DFT results

Crystal & System & Theory & Remark & Result \\
\hline
pristine freestanding hexagonal SiO$_{2}$ bilayer with one NO molecule on it & in its physisorption well on the way in & r2SCAN+rVV10 & - & calculated band gap at Γ for a periodic sheet of 84 atoms 0.98 eV \\
amorphous InGaZnO4 & O atom (bonded to 1 In, 1 Ga and 1 Zn; 3.94 Å from the defect) at interstitial H (charge +1; as a hydroxyl; nearest metals Ga at 2.4 Å, Ga at 2.5 Å, In at 2.5 Å, In at 2.6 Å and Zn at 3.3 Å) & r2SCAN & not checked against measurements; a learned potential made the glass; without the cell's charged background, about 0.2 eV higher per unit of positive charge; with the core hole its sign may differ & initial-state O 1s core-level binding energy shift relative to the O average in the defect-free film -0.01 eV; initial-state chemical shift of the O 1s XPS binding energy from the same atom's defect-free value 0.21 eV \\
monoclinic hafnium(IV) oxide & O–Zr defect pair ($\mathrm{O_{i}}$–$\mathrm{Zr_{Hf}}$), charge -2, atom: Zr with 8 O at 2.08 to 2.52 Å, part of the defect & HSE06 ΔSCF on r2SCAN geometries & such values missed their lab check, which had only other elements & Zr 3d BE shift referenced to the zirconium-on-hafnium defect with charge 0 -0.48 eV \\
a-TiO$_{2}$ with a surface OH coverage of 4.1 per nm² & reaction O-H* + Ru(acac)3 → O-Ru(acac)2* + Hacac (Ru(acac)3 = tris(acetylacetonato)ruthenium), surface cell area 1.46 nm² & r2SCAN+rVV10 & one patch of a glass that a learned potential made; the saddle covers only part of the step & Bader charge of the reacting H atom at the transition state 0.63 e; Bader charge of the reacting Ru atom at the transition state 1.66 e \\
electron-attachment-induced fragmentation of vapor-phase CFBrI into CBrI⁻ and neutral F & - & r2SCAN-D4//ωB97X-D3(BJ) & not checked against measurements & reaction threshold energy from thermochemistry at 0 K 2.20 eV \\
a-Si$_{3}$N$_{4}$ with 4.3 NH$_{2}$/nm² and 4.3 NH/nm² & reaction [C5H8O2]H* + RuO4 → [C5H8O2]ORuO2(OH)* at a full inhibitor layer of pivalic acid (bound by tBuCOOH + NH2* → C5H9O2* + NH3; 3.4 per nm²), less one molecule per cell,, at a gas pressure of 10 Pa, in a 1.16 nm² simulation cell & transition-state theory on r2SCAN+rVV10 & not checked against measurements; an unconfirmed saddle; its edge-sharing tetrahedra may be unusually reactive; one patch of a glass that a learned potential made; the slab has a lower form; with estimated vibrations & Arrhenius activation energy for reaction from the adsorbed state (250 °C) 1.16 eV; log10 of the prefactor of the reaction from the adsorbed state in s⁻¹ at 250 °C 11.7; base-10 logarithm of the unimolecular rate constant from the adsorbed state in s⁻¹ at 250 °C 0.6; log10(k_−1/s⁻¹) for the reverse step at 250 °C -5.4; lg of the reactive collision probability at the surface at 250 °C -8.7 \\
hydroxylated α-Al$_{2}$O$_{3}$(0001) surface with 15.3 bridging OH groups per nm² & ordered monolayer of the silanetriol C12H28O3Si (O-H* + R-Si(OH)3 → O-Si(OH)2R* + H2O, R = dodecyl), coverage 5.11 molecules nm⁻², 1 per surface cell & rev-vdW-DF2 & this kind of calculation missed its lab check; such changes were mostly too negative; the silanes aren't cross-linked & work function change upon coating (vacuum level shift, no band bending) 0.99 eV \\
amorphous multicomponent oxide with In, Ga and Zn cations in a mole ratio of 1:1:2 & O atom (bonded to 2 In and 2 Zn; 3.57 Å from the defect) at an O vacancy holding one H (charge +1; as H on metal; the missing O was bonded to 2 In and 2 Zn; nearest metals Zn at 1.8 Å, In at 2.1 Å, In at 2.3 Å, Zn at 2.5 Å and In at 3.1 Å) & LAK on r2SCAN geometries & such values missed their lab check; a learned potential made the glass & ¹⁷O QCC (C_Q) -1.68 MHz \\
gaseous Ni(C2H4) & name: (ethylene)nickel & ωB97X-D3(BJ) & - & net atomic charge of nickel in the Hirshfeld scheme 0.13 e; sum of Hirshfeld atomic charges over the ethylene ligand -0.13 e \\
one Zn atom on free-standing graphene with a four-atom vacancy (one C plus its three nearest neighbours removed) whose 6 rim atoms each carry one H & at the first-order saddle point of the penetration path & r2SCAN+rVV10 & - & perpendicular distance from the mid-plane of the sheet 1.75 Å; Q$_{B}$(Zn) 0.23 e; Hirshfeld atomic spin moment, Zn 0.30 μ_B; total magnetic moment 2 μ_B; distance of closest approach between Zn and C atoms 2.39 Å; ΔE$_{def}$(sheet) 1.30 eV \\
initially bare NiAl(110), after adsorbing 4.3 I per nm² & 0.92 nm² cell & r2SCAN+rVV10 & from a provisional projection & mean I-Ni ICOHP (added I bonded to 1 Al and 2 Ni) -0.98 eV; mean I-Ni bond order ICOBI (added I bonded to 1 Al and 2 Ni) 0.19; mean I-Al ICOHP (added I bonded to 1 Al and 2 Ni) -2.62 eV; mean I-Al bond order ICOBI (added I bonded to 1 Al and 2 Ni) 0.43 \\
amorphous multicomponent oxide with In, Ga and Zn cations in a mole ratio of 2:1:1 & Zn atom (bonded to 4 O; 2.42 Å from the defect) at interstitial H (charge +1; as a hydroxyl; nearest metals Zn at 2.2 Å, Ga at 2.4 Å, Zn at 2.4 Å, In at 2.6 Å and In at 2.8 Å) & r2SCAN & such values missed their lab check; a learned potential made the glass; the sign means little, as η is near 1 & electric quadrupole interaction constant C_Q(⁶⁷Zn) -13.7 MHz; η$_{Q}$ 0.95 \\
neutral C atom interacting with a neutral La atom in vacuum & lowest potential curve found, separated-atom asymptote set to zero & scalar-relativistic CCSD(T) & not checked against measurements & E$_{int}$ at R = 0.15 Å 10998.6 eV; E$_{int}$ at R = 0.2 Å 6305.2 eV; E$_{int}$ at R = 0.25 Å 3885.4 eV; E$_{int}$ at R = 0.35 Å 1779.6 eV; E$_{int}$ at R = 0.4 Å 1280.4 eV; E$_{int}$ at R = 0.45 Å 935.8 eV \\
gas-phase dissociative ionization e⁻ + Ge(allyl)Me3 → GeMe3 + allyl⁺ + 2 e⁻ & - & ωB97M-V//ωB97X-D3(BJ) & not checked against measurements & reaction threshold energy from thermochemistry at 0 K 10.79 eV \\
bare Ru(0001) & C atom (bonded to 3 H and C) of intact adsorbed acetic acid, coverage 0.99 per nm² & PBEsol ΔSCF on r2SCAN+rVV10 geometries & not checked against measurements; the hole is probably overscreened in this small cell; a charge-transfer final state, so the main line may lie higher & C 1s binding energy shift with respect to C bound to 3 H and another C in gaseous AcOH (adsorbate-free surface's work function added) -0.64 eV \\
gas-phase reaction CrCp(CO)2(NO) → CrCp(CO)(NO) + CO & - & CCSD(T)//PBE0-D3(BJ) & a ground state's spin is unsure; a large T1 diagnostic & BDE at 298 K 171.7 kJ mol⁻¹ \\